DFT results

DFT (r2SCAN) run on monoclinic Ag2TiAl in P2/m, (001) face, slab: large finished: E_ads(O) from r2SCAN = 1.65 eV